HSE06 hybrid DFT run on wurtzite ZnO in P63mc, Ir on Zn's site, charge +1, spin 1, about Cs symmetry, nucleus: Zn with 4 O at 1.95 to 1.96 Å, 3.4 Å from the atom with the most spin, mean of 2 alike (remark: the isotropic part lacks core polarization) finished: principal ⁶⁷Zn hyperfine value (smallest in size) = 3.81 MHz, principal ⁶⁷Zn hyperfine value (middle in size) = 4.56 MHz, principal ⁶⁷Zn hyperfine value (largest in size) = 5.92 MHz